Calculated properties

Calculations on Ca$_2$O$_4$V (I4/mmm, #139) (fixed Sr$_2$VO$_4$ cell) with DFT (r2SCAN) yield a density of states within about 0.2 eV of the Fermi energy of 0.274 states/eV per atom, a spin polarisation near the Fermi level of 99.54 % and a largest atomic spin magnetic moment of 0.870 μ_B.

Calculations on Rh$_2$Ru (I4/mmm, #139) with DFT-PBEsol yield a basal-plane resistivity due to electron-phonon scattering at room temperature of 5.955 μΩ-cm, a c-axis resistivity due to electron-phonon scattering at room temperature of 8.962 μΩ-cm, an electron-phonon interaction constant lambda of 0.396 and an electronic mean free path at room temperature of 7.889 nm.

Calculations on Ga4NP2Bi (R3m) with DFT (LDA) yield a volume per atom of 19.8 A^3/atom.

Calculations on AsC$_2$GaMo$_4$ (P$\bar{6}$m2, #187) (fixed V$_4$GaC$_2$As cell) with DFT-PBEsol yield a density of states within about 0.2 eV of the Fermi energy of 0.522 states/eV per atom.

Calculations on Mo$_3$Ta$_2$Ti (Cmm2, #35) with DFT-PBEsol yield a resistivity ρ at 300 K of 23.7 μΩ-cm.

With TM, we obtain for ScGa2AlN4 (P2/m) (remark: doubtful) a hole effective mass (harmonic mean over directions) of 0.594 m_0.

With BEEF-vdW, we obtain for YTiSi (P4/nmm) a density of states within about 0.2 eV of the Fermi energy of 1.087 states/eV per atom.

Calculations on Fr$_2$I$_6$InTl (Fm$\bar{3}$m, #225) with DFT (r2SCAN) yield an average ε$_∞$ of 4.673, a polarization-averaged long-wavelength refractive index of 2.162 and an optical birefringence (extraordinary minus ordinary) of 0.000.

With DFT (LDA), we obtain for NiRu$_2$Y$_3$ (P4/mmm, #123) (-1% isotropic strain within the (110) plane) an elastic strain energy of 2.326 meV per atom and a direction-averaged in-plane stress σ$_{ip}$ (positive for tension) of -2.037 GPa.

With MACE-MPA-0 (machine-learned potential), we obtain for Al$_5$AsNP$_3$ (R3m, #160) a formation enthalpy of -0.58 eV/atom.

Calculations on Sb$_2$Se$_5$Sn (P1, #1) (-1.6% isotropic strain within the (001) plane) with SevenNet-l3i5+D3(BJ) (machine-learned potential) (remark: without LO-TO splitting) yield a highest phonon wavenumber at q = 0 (without LO–TO splitting) of 234 1/cm.

Calculations on CaNb$_2$O$_5$ (Pmmn, #59) with PET-OMat-S (machine-learned potential) yield a volume per atom of 14.4 A^3/atom.